LAK gives tetragonal Hf-Zr-Zn compound HfZr4Zn (P4/mmm, tetragonal) (under biaxial strain of +1.5% in the (100) plane) a density of states N(E) averaged over approximately E_F ± 0.2 eV of 1.162 states/eV per atom.
DFT-r2SCAN predicts that cubic strontium titanium ruthenium oxide Sr2TiRuO6 (Fm-3m, cubic) has a density of states N(E) averaged over approximately E_F ± 0.2 eV of 0.211 states/eV per atom, a spin polarisation near the Fermi level of -100 %, a shear modulus (VRH average) of 105.3 GPa, a Young's modulus E in the Hill approximation of 267.3 GPa, a C11 of 357.3 GPa and a C12 of 110.5 GPa.
optPBE-vdW predicts that tetragonal Sc-Hf-Cd compound Sc3HfCd4 (P4/mmm, tetragonal) has a density of states N(E) averaged over approximately E_F ± 0.2 eV of 1.095 states/eV per atom.
DFT-r2SCAN predicts that orthorhombic tantalum vanadium germanide TaVGe (Imma, orthorhombic) (-0.8% uniaxial deformation along [100]) has a density of states N(E) averaged over approximately E_F ± 0.2 eV of 0.651 states/eV per atom, a ΔE vs. the undeformed cell of 0.810 meV/atom and a tension-positive uniaxial stress of -2.038 GPa.
r2SCAN+D3(BJ) predicts that NbSn2Te3SSe2 (Cm) has a density of states N(E) averaged over approximately E_F ± 0.2 eV of 0.242 states/eV per atom, a shear modulus (VRH average) of 12.94 GPa, a Young's modulus E in the Hill approximation of 33.44 GPa and a Poisson's ratio (Voigt–Reuss–Hill average) of 0.293.
HSE12s predicts that tetragonal tungsten manganese germanide WMn2Ge (P4/mmm, tetragonal) (under biaxial strain of +2.25% in the (001) plane) has a density of states N(E) averaged over approximately E_F ± 0.2 eV of 0.172 states/eV per atom and a mean carrier speed at the Fermi energy of 5.356 10⁵ m/s.
DFT-HSE06 predicts that CaF2-type PtAl2 (-1% uniaxial deformation along [111]) has a density of states N(E) averaged over approximately E_F ± 0.2 eV of 0.322 states/eV per atom, a mean carrier speed at the Fermi energy of 12.18 10⁵ m/s, a ΔE vs. the undeformed cell of 0.817 meV/atom and a tension-positive uniaxial stress of -0.727 GPa.
DFT-PBEsol predicts that rhombohedral vanadium sulfide V2S3 (R-3c, rhombohedral) has a density of states N(E) averaged over approximately E_F ± 0.2 eV of 0.500 states/eV per atom.
HSE03 gives hexagonal tin telluride Sn2Te (P6_3/mmc, hexagonal) (remark: doubtful) a density of states N(E) averaged over approximately E_F ± 0.2 eV of 0.522 states/eV per atom.
rev-vdW-DF2 predicts that trigonal niobium silver telluride Nb2AgTe4 (P3m1, trigonal) has a density of states N(E) averaged over approximately E_F ± 0.2 eV of 0.646 states/eV per atom.
DFT (LDA) predicts that cubic gallium selenide GaSe (Fm-3m, cubic) has a density of states N(E) averaged over approximately E_F ± 0.2 eV of 0.416 states/eV per atom and a mean carrier speed at the Fermi energy of 9.868 10⁵ m/s.
DFT-HSE06 predicts that Ti6CoPt (I4/mmm) (+2% biaxial strain in the (001) plane) (remark: doubtful: the average over energy may be far from the value at the Fermi level itself, and can even change the other way) has a density of states N(E) averaged over approximately E_F ± 0.2 eV of 0.860 states/eV per atom.